Computed values

Formula & Symmetry & Method & Result \\
\hline
Ba2Fe2Ti4O13 & C2/m & r²SCAN+U & number of 2p electrons per oxygen atom in filled states 5.0; occupied O 2p band centre relative to the VBM -2.32 eV \\
tetragonal CuNiS$_{2}$ & No. 122 & DFT (r2SCAN) & EFG tensor eigenvalue V$_{zz}$ for Cu 1.63 ×10²¹ V/m²; η of the EFG at Cu 0.00; magnitude of the Cu quadrupole coupling constant 8.67 MHz; highest nuclear quadrupole resonance frequency of copper 4.33 MHz; EFG tensor eigenvalue V$_{zz}$ for Ni -0.44 ×10²¹ V/m²; η of the EFG at Ni 0.00 \\
rhombohedral Mn$_{2}$AlCr$_{3}$S$_{8}$ & No. 166 & r²SCAN shifted to the HSE06 gap & computed blueshift of the absorption onset from the bandgap 0.21 eV; E$_{onset}$ (direct absorption, α = 10/μm) 3.00 eV; direct optical absorption coefficient α at λ = 589 nm 0.00 per μm; ideal PCE at 0.5 μm absorber thickness (direct transitions only) 10.9 % \\
NaTlYCl5 & C2/c & r²SCAN+rVV10 & nearest-neighbour bond length d(Na–Cl) 2.61 Å; nearest-neighbour bond length d(Y–Cl) 2.61 Å; nearest-neighbour bond length d(Tl–Cl) 3.11 Å \\
Cs3Pu4Br12 & Immm & r²SCAN+rVV10 & absolute value of the spin moment μ$_{S}$ at the Pu site (SOC included) 5.20 Bohr magnetons; net spin moment μ$_{S}$ from a spin-orbit calculation 22.44 μB per formula unit \\
tetragonal Ba$_{5}$MgAg$_{2}$ & No. 140 & DFT (r2SCAN) & plasma energy ħω_p 1.45 eV; Fermi velocity v$_{F}$ (rms) 2.18 ×10⁵ m/s; ρ$_{0}$ × λ 55.4 ×10⁻¹⁶ Ω m²; lowest Drude plasma frequency 1.40 eV; highest plasma frequency ω$_{p}$ in any direction 1.48 eV; product of bulk resistivity and mean free path (ρ$_{0λ}$) along the optimal axis 53.5 ×10⁻¹⁶ Ω m² \\
monoclinic Mn(H$_{2}$SO$_{4}$)$_{2}$(HSO$_{4}$)$_{2}$ & No. 14 & r²SCAN+U+rVV10 & Mn local moment 4.26 Bohr magnetons \\
orthorhombic LiEu$_{3}$SiO$_{4}$Cl$_{3}$ & No. 53 & DFT (r2SCAN) & number of 2p electrons per oxygen atom in filled states 5.0; occupied O 2p band centre relative to the VBM -6.10 eV; number of 3p electrons per chlorine atom in filled states 5.5; occupied Cl 3p band centre relative to the VBM -6.15 eV \\
monoclinic Hf$_{2}$Cu$_{7}$ & No. 12 & DFT (r2SCAN) & interband ε$_{2}$ at 0.5 eV 86; interband ε$_{2}$ at 0.75 eV 51; interband ε$_{2}$ at 1 eV 39; interband ε$_{2}$ at 1.25 eV 38; interband ε$_{2}$ at 1.5 eV 33; interband ε$_{2}$ at 2 eV 19 \\
orthorhombic Mg$_{5}$PtAu$_{6}$ & No. 71 & DFT (r2SCAN) & electronic density of states at the Fermi level N(E$_{F}$) 0.26 per eV per atom \\
triclinic Gd$_{2}$W$_{2}$O$_{9}$ & No. 2 & DFT (r2SCAN) & average QTAIM atomic volume of Gd 14.1 Å³; average QTAIM atomic volume of W 9.4 Å³; average QTAIM atomic volume of O 13.0 Å³ \\
Sr2CaZn3 & P4/mmm & DFT (r2SCAN) & mean Bader effective charge Q$_{B}$ of Sr 1.23 e; mean Bader effective charge Q$_{B}$ of Ca 1.29 e; mean Bader effective charge Q$_{B}$ of Zn -1.25 e \\